Simulation summary

Within DFT (r2SCAN), a Ga atom (neighbours O at 1.91, 1.93, 2.05, 2.10 and 2.12 Å; H at 1.76 Å; nearest metal Ga at 2.99 Å; 1.76 Å from the defect) at an O vacancy holding one H (charge -1; as H on metal; the missing O was bonded to 2 In and 1 Ga; nearest metals Zn at 1.5 Å, In at 1.9 Å, Zn at 2.1 Å, Zn at 2.6 Å and Ga at 3.0 Å) in amorphous InGaZnO4 cooled from the melt at 270 K/ps (remark: not checked against measurements; a learned potential made the glass; metals trap two of the electrons, and in HSE06 such forms are almost never as stable as charge +1; includes a lasting rearrangement of the glass; without the cell's charged background, about 0.2 eV higher per unit of positive charge; with the core hole its sign may differ) is found to have an initial-state Ga 1s binding-energy shift (relative to its element's mean in the defect-free film) of 0.19 eV and an initial-state Ga 1s binding-energy shift (relative to the same atom without the defect) of -0.12 eV.

Within DFT (r2SCAN), a Ga atom (bonded to 5 O; 2.24 Å from the defect) at an O vacancy (charge +2; the missing O was bonded to 2 In and 2 Ga; nearest metals In at 2.2 Å, Ga at 2.2 Å, Ga at 2.3 Å, In at 2.4 Å and In at 3.0 Å) in amorphous indium gallium zinc oxide with an atomic ratio of In:Ga:Zn = 3:2:1 (remark: not checked against measurements; a learned potential made the glass; includes a lasting rearrangement of the glass; without the cell's charged background, about 0.2 eV higher per unit of positive charge; with the core hole its sign may differ) is found to have an initial-state Ga 1s binding-energy shift (relative to its element's mean in the defect-free film) of 0.40 eV and an initial-state Ga 1s binding-energy shift (relative to the same atom without the defect) of -0.05 eV.

A Ga atom (bonded to 4 O; 2.78 Å from the defect) at interstitial H (charge -1; as H on metal; nearest metals In at 1.8 Å, In at 2.0 Å, Ga at 2.8 Å, In at 3.0 Å and Ga at 3.1 Å) in non-crystalline In-Ga oxide of metal composition In:Ga = 3:1 was studied in DFT (r2SCAN) (remark: not checked against measurements; a learned potential made the glass; usually not the lowest form at this charge; without the cell's charged background, about 0.2 eV higher per unit of positive charge; with the core hole its sign may differ), where its initial-state Ga 1s binding-energy shift (relative to its element's mean in the defect-free film) equals -0.30 eV and its initial-state Ga 1s binding-energy shift (relative to the same atom without the defect) equals -0.18 eV.

Within DFT (r2SCAN), a Ga atom (bonded to 4 O; to 5 O without the defect; 3.85 Å from the defect) at an O vacancy (charge 0; the missing O was bonded to 1 In and 3 Zn; nearest metals In at 1.5 Å, Zn at 1.5 Å, Zn at 2.4 Å, Zn at 2.9 Å and In at 3.5 Å) in amorphous In-Ga-Zn oxide (In:Ga:Zn = 5:1:6) (remark: not checked against measurements; a learned potential made the glass; it may ionize in a larger cell; with the core hole its sign may differ) is found to have an initial-state Ga 1s binding-energy shift (relative to its element's mean in the defect-free film) of 0.04 eV and an initial-state Ga 1s binding-energy shift (relative to the same atom without the defect) of 0.00 eV.

Within DFT (r2SCAN), a Ga atom (neighbours O at 1.85, 1.87 and 1.89 Å; H at 1.54 Å; nearest metal Ga at 3.02 Å; 1.54 Å from the defect) at interstitial H (charge -1; as H on metal; nearest metals Ga at 1.5 Å, Ga at 1.8 Å, Ga at 3.0 Å, Ga at 3.1 Å and Ga at 3.2 Å) in non-crystalline Ga-Zn oxide of metal composition Ga:Zn = 5:1 (remark: not checked against measurements; a learned potential made the glass; usually not the lowest form at this charge; without the cell's charged background, about 0.2 eV higher per unit of positive charge; with the core hole its sign may differ) is found to have an initial-state Ga 1s binding-energy shift (relative to its element's mean in the defect-free film) of -0.04 eV and an initial-state Ga 1s binding-energy shift (relative to the same atom without the defect) of -0.23 eV.

A Ga atom (bonded to 4 O; 3.07 Å from the defect) at interstitial H (charge -1; as a hydroxyl; nearest metals Zn at 2.3 Å, In at 2.5 Å, In at 2.8 Å, Zn at 2.8 Å and Ga at 3.1 Å) in amorphous indium gallium zinc oxide with an atomic ratio of In:Ga:Zn = 1:1:2 was studied in DFT (r2SCAN) (remark: not checked against measurements; a learned potential made the glass; it may ionize in a larger cell; metals trap two of the electrons, and in HSE06 such forms are almost never as stable as charge +1; includes a lasting rearrangement of the glass; without the cell's charged background, about 0.2 eV higher per unit of positive charge; with the core hole its sign may differ), where its initial-state Ga 1s binding-energy shift (relative to its element's mean in the defect-free film) equals -0.19 eV and its initial-state Ga 1s binding-energy shift (relative to the same atom without the defect) equals 0.05 eV.

A Ga atom (bonded to 5 O; 2.85 Å from the defect) at interstitial H (charge -1; as H on metal; nearest metals Ga at 1.6 Å, Ga at 1.7 Å, Ga at 2.9 Å, Ga at 3.1 Å and Ga at 3.2 Å) in amorphous indium gallium zinc oxide with an atomic ratio of In:Ga:Zn = 1:4:1 was studied in DFT (r2SCAN) (remark: not checked against measurements; a learned potential made the glass; usually not the lowest form at this charge; without the cell's charged background, about 0.2 eV higher per unit of positive charge; with the core hole its sign may differ), where its initial-state Ga 1s binding-energy shift (relative to its element's mean in the defect-free film) equals 0.19 eV and its initial-state Ga 1s binding-energy shift (relative to the same atom without the defect) equals -0.02 eV.

A Ga atom (bonded to 4 O; to 5 O without the defect; 2.28 Å from the defect) at an O vacancy holding one H (charge +1; as H on metal; the missing O was bonded to 1 In, 2 Ga and 1 Zn; nearest metals Ga at 1.8 Å, Zn at 2.0 Å, Ga at 2.3 Å, In at 2.6 Å and In at 3.3 Å) in amorphous indium gallium zinc oxide with an atomic ratio of In:Ga:Zn = 2:1:3 was studied in DFT (r2SCAN) (remark: not checked against measurements; a learned potential made the glass; without the cell's charged background, about 0.2 eV higher per unit of positive charge; with the core hole its sign may differ), where its initial-state Ga 1s binding-energy shift (relative to its element's mean in the defect-free film) equals 0.15 eV and its initial-state Ga 1s binding-energy shift (relative to the same atom without the defect) equals 0.23 eV.

A Ga atom (bonded to 5 O; 3.67 Å from the defect) at an O vacancy holding one H (charge +1; as H on metal; the missing O was bonded to 1 In and 3 Zn; nearest metals Zn at 1.9 Å, Zn at 1.9 Å, Zn at 1.9 Å, In at 2.4 Å and Zn at 3.4 Å) in amorphous indium gallium zinc oxide with an atomic ratio of In:Ga:Zn = 1:1:4 was studied in DFT (r2SCAN) (remark: not checked against measurements; a learned potential made the glass; without the cell's charged background, about 0.2 eV higher per unit of positive charge; with the core hole its sign may differ), where its initial-state Ga 1s binding-energy shift (relative to its element's mean in the defect-free film) equals -0.23 eV and its initial-state Ga 1s binding-energy shift (relative to the same atom without the defect) equals 0.09 eV.

A Ga atom (bonded to 5 O; to 6 O without the defect; 2.42 Å from the defect) at an O vacancy holding one H (charge +1; as H on metal; the missing O was bonded to 1 In and 3 Ga; nearest metals Ga at 2.1 Å, Ga at 2.1 Å, In at 2.2 Å, Ga at 2.4 Å and Ga at 3.2 Å) in amorphous In-Ga oxide (In:Ga = 1:2) was studied in DFT (r2SCAN) (remark: not checked against measurements; a learned potential made the glass; without the cell's charged background, about 0.2 eV higher per unit of positive charge; with the core hole its sign may differ), where its initial-state Ga 1s binding-energy shift (relative to its element's mean in the defect-free film) equals 0.34 eV and its initial-state Ga 1s binding-energy shift (relative to the same atom without the defect) equals 0.28 eV.

Within DFT (r2SCAN), a Ga atom (neighbours O at 1.82, 1.88 and 1.94 Å; H at 1.58 Å; nearest metal Zn at 2.88 Å; 1.58 Å from the defect) at interstitial H (charge -1; as H on metal; nearest metals Ga at 1.6 Å, Ga at 1.9 Å, Ga at 2.6 Å, Zn at 2.7 Å and Zn at 3.2 Å) in non-crystalline Ga-Zn oxide of metal composition Ga:Zn = 2:1 (remark: not checked against measurements; a learned potential made the glass; usually not the lowest form at this charge; without the cell's charged background, about 0.2 eV higher per unit of positive charge; with the core hole its sign may differ) is found to have an initial-state Ga 1s binding-energy shift (relative to its element's mean in the defect-free film) of 0.41 eV and an initial-state Ga 1s binding-energy shift (relative to the same atom without the defect) of 0.34 eV.

A Ga atom (bonded to 4 O; 3.88 Å from the defect) at an O vacancy (charge +2; the missing O was bonded to 1 In, 1 Ga and 2 Zn; nearest metals In at 2.4 Å, Zn at 2.5 Å, Zn at 2.8 Å, Ga at 3.0 Å and Ga at 3.3 Å) in amorphous In-Ga-Zn oxide (In:Ga:Zn = 1:3:2) was studied in DFT (r2SCAN) (remark: not checked against measurements; a learned potential made the glass; without the cell's charged background, about 0.2 eV higher per unit of positive charge; with the core hole its sign may differ), where its initial-state Ga 1s binding-energy shift (relative to its element's mean in the defect-free film) equals 0.19 eV and its initial-state Ga 1s binding-energy shift (relative to the same atom without the defect) equals 0.03 eV.

Within DFT (r2SCAN), a Ga atom (bonded to 4 O; 2.72 Å from the defect) at interstitial H (charge +1; as a hydroxyl; nearest metals Zn at 2.5 Å, Zn at 2.6 Å, Ga at 2.7 Å, In at 2.7 Å and In at 2.9 Å) in amorphous indium gallium zinc oxide with an atomic ratio of In:Ga:Zn = 2:2:1 (remark: not checked against measurements; a learned potential made the glass; without the cell's charged background, about 0.2 eV higher per unit of positive charge; with the core hole its sign may differ) is found to have an initial-state Ga 1s binding-energy shift (relative to its element's mean in the defect-free film) of 0.02 eV and an initial-state Ga 1s binding-energy shift (relative to the same atom without the defect) of 0.13 eV.

A Ga atom (bonded to 5 O; 3.69 Å from the defect) at an O vacancy (charge +2; the missing O was bonded to 1 In, 1 Ga and 2 Zn; nearest metals Zn at 1.9 Å, Ga at 2.0 Å, In at 2.0 Å, Zn at 2.7 Å and Zn at 3.7 Å) in amorphous indium gallium zinc oxide with an atomic ratio of In:Ga:Zn = 2:1:1 was studied in DFT (r2SCAN) (remark: not checked against measurements; a learned potential made the glass; includes a lasting rearrangement of the glass; without the cell's charged background, about 0.2 eV higher per unit of positive charge; with the core hole its sign may differ), where its initial-state Ga 1s binding-energy shift (relative to its element's mean in the defect-free film) equals -0.04 eV and its initial-state Ga 1s binding-energy shift (relative to the same atom without the defect) equals 0.35 eV.

A Ga atom (bonded to 5 O; 3.80 Å from the defect) at an O vacancy holding one H (charge +1; as H on metal; the missing O was bonded to 1 In, 1 Ga and 1 Zn; nearest metals Ga at 1.8 Å, In at 2.1 Å, Zn at 2.5 Å, Ga at 2.8 Å and Zn at 3.4 Å) in amorphous indium gallium zinc oxide with an atomic ratio of In:Ga:Zn = 1:2:1 was studied in DFT (r2SCAN) (remark: not checked against measurements; a learned potential made the glass; without the cell's charged background, about 0.2 eV higher per unit of positive charge; with the core hole its sign may differ), where its initial-state Ga 1s binding-energy shift (relative to its element's mean in the defect-free film) equals -0.26 eV and its initial-state Ga 1s binding-energy shift (relative to the same atom without the defect) equals 0.04 eV.

Within DFT (r2SCAN), a Ga atom (bonded to 5 O; to 4 O without the defect; 3.63 Å from the defect) at an O vacancy holding one H (charge -1; as H on metal; the missing O was bonded to 2 In and 1 Ga; nearest metals Ga at 1.9 Å, In at 2.2 Å, In at 2.5 Å, In at 3.5 Å and In at 3.7 Å) in amorphous indium gallium zinc oxide with an atomic ratio of In:Ga:Zn = 3:1:1 (remark: not checked against measurements; a learned potential made the glass; it may ionize in a larger cell; metals trap two of the electrons, and in HSE06 such forms are almost never as stable as charge +1; without the cell's charged background, about 0.2 eV higher per unit of positive charge; with the core hole its sign may differ) is found to have an initial-state Ga 1s binding-energy shift (relative to its element's mean in the defect-free film) of -0.19 eV and an initial-state Ga 1s binding-energy shift (relative to the same atom without the defect) of -0.15 eV.

Within DFT (r2SCAN), a Ga atom (bonded to 5 O; 2.38 Å from the defect) at interstitial H (charge -1; as a hydroxyl; nearest metals Ga at 2.4 Å, Ga at 2.5 Å, Ga at 2.5 Å, Ga at 2.8 Å and In at 2.9 Å) in non-crystalline In-Ga oxide of metal composition In:Ga = 1:1 (remark: not checked against measurements; a learned potential made the glass; it may ionize in a larger cell; metals trap two of the electrons, and in HSE06 such forms are almost never as stable as charge +1; includes a lasting rearrangement of the glass; without the cell's charged background, about 0.2 eV higher per unit of positive charge; with the core hole its sign may differ) is found to have an initial-state Ga 1s binding-energy shift (relative to its element's mean in the defect-free film) of -0.20 eV and an initial-state Ga 1s binding-energy shift (relative to the same atom without the defect) of -0.12 eV.

Within DFT (r2SCAN), a Ga atom (neighbours O at 1.84, 1.85, 1.85 and 1.95 Å; nearest metal In at 3.13 Å) in amorphous In-Ga oxide (In:Ga = 2:1) (defect-free, quenched sample 2) (remark: not checked against measurements; a learned potential made the glass) is found to have an initial-state Ga 1s binding-energy shift (relative to its element's mean in the defect-free film) of 0.05 eV.

A Ga atom (bonded to 5 O; 3.59 Å from the defect) at an O vacancy holding one H (charge -1; as H on metal; the missing O was bonded to 1 In and 2 Ga; nearest metals Ga at 1.6 Å, Ga at 2.2 Å, In at 2.5 Å, Ga at 2.7 Å and Ga at 3.5 Å) in amorphous indium gallium zinc oxide with an atomic ratio of In:Ga:Zn = 2:3:1 was studied in DFT (r2SCAN) (remark: not checked against measurements; a learned potential made the glass; it may ionize in a larger cell; metals trap two of the electrons, and in HSE06 such forms are almost never as stable as charge +1; without the cell's charged background, about 0.2 eV higher per unit of positive charge; with the core hole its sign may differ), where its initial-state Ga 1s binding-energy shift (relative to its element's mean in the defect-free film) equals -0.10 eV and its initial-state Ga 1s binding-energy shift (relative to the same atom without the defect) equals -0.21 eV.

A Ga atom (bonded to 4 O; 2.83 Å from the defect) at interstitial H (charge -1; as H on metal; nearest metals Ga at 1.8 Å, In at 1.8 Å, Zn at 2.5 Å, In at 2.8 Å and Ga at 2.8 Å) in amorphous indium gallium zinc oxide with an atomic ratio of In:Ga:Zn = 4:2:3 was studied in DFT (r2SCAN) (remark: not checked against measurements; a learned potential made the glass; usually not the lowest form at this charge; without the cell's charged background, about 0.2 eV higher per unit of positive charge; with the core hole its sign may differ), where its initial-state Ga 1s binding-energy shift (relative to its element's mean in the defect-free film) equals 0.04 eV and its initial-state Ga 1s binding-energy shift (relative to the same atom without the defect) equals -0.04 eV.